When a slab model of the orthorhombic Pbcn Hf$_{0.5}$Zr$_{0.5}$O$_{2}$ (100) surface (free-standing, 6 cation layers) (Miller indices referred to a 4.9 × 5.7 × 5.2 Å cell, alternating Hf and Zr planes, 1 O each replaced by 2 F per surface per 30 Å² cell) is calculated with HSE06 on r²SCAN+rVV10 geometries (remark: not checked against measurements; the k-mesh can miss a band edge), the χ (bulk CBM, two-surface average) is 3.19 eV.
We ran r²SCAN+rVV10 on a free-standing (101) film of 8 cation layers cut from polar orthorhombic (Pca21) ZrO2 (polar axis c, with 3 NH3 taken up on each face per 37 Å² cell) (remark: not checked against measurements; it may have no barrier to the lower form; sensitive to the arrangement of H; only metastable; the k-mesh can miss a band edge) and found that its χ (bulk CBM, P⁻ surface) is 1.00 eV.
We ran one-shot HSE06 on r²SCAN+rVV10 orbitals and geometries on an unsupported ultrathin film of rutile-phase TiO$_{2}$ (P42/mnm) consisting of 10 cation planes parallel to (001) (p(2×2), both faces with 2 O replaced by 2 Cl apiece, per 84 Å² cell) (remark: not checked against measurements; one-shot gaps come out too wide in this compound; the k-mesh can miss a band edge) and found that its electron affinity averaged over both surfaces is 4.84 eV and its calculated band gap (counting any surface states) is 3.93 eV.
When a vacuum-separated HfO$_{2}$ (111) slab containing 6 cation planes and constructed from the non-centrosymmetric orthorhombic structure (space group Pca2_1) (polar along c, added OH⁻/H⁺ ion pairs at 1 per 45 Å² cell, anion on the positive face and cation on the negative) is calculated with r²SCAN+rVV10 (remark: not checked against measurements; sensitive to the arrangement of H; the k-mesh can miss a band edge), the EA (bulk band edge, positive polar face) is 2.08 eV and the χ (bulk CBM, P⁻ surface) is 1.52 eV.
When a slab model of the tetragonal Hf$_{0.5}$Zr$_{0.5}$O$_{2}$ (101) surface (P42/nmc, free-standing, 6 cation layers) (indexed on a 3.6 × 3.6 × 5.2 Å cell, Hf and Zr in alternate planes, bare, doped with 1 Si for Hf per 45 Å² cell, dopants in the outermost cation layer) is calculated with one-shot HSE06 on r²SCAN+rVV10 orbitals and geometries (remark: not checked against measurements; the doped film is only metastable; the k-mesh can miss a band edge), the electron affinity (EA) at the face closest to the dopants is 2.64 eV.
We ran r²SCAN+rVV10 on a free-standing (10-11) film of 6 cation layers cut from hexagonal (P-3m1) La2O3 (indexed on a 3.9 × 3.9 × 6.1 Å cell, 2×1 cell, with 3 HF taken up on each face per 55 Å² cell) (remark: not checked against measurements; sensitive to the arrangement of H; the k-mesh can miss a band edge) and found that its χ (bulk CBM, two-surface average) is 2.00 eV.
We ran one-shot HSE06 on r²SCAN+rVV10 orbitals and geometries on a freestanding (100) film of cubic-phase CeO$_{2}$ (fluorite, space group Fm-3m) with a thickness of 6 cation layers (1 × (2 N replacing 3 O) per surface in a 29 Å² cell) (remark: not checked against measurements; one-shot gaps come out too wide in this compound; the k-mesh can miss a band edge) and found that its electron affinity averaged over both surfaces is 1.65 eV and its calculated band gap (counting any surface states) is 3.40 eV.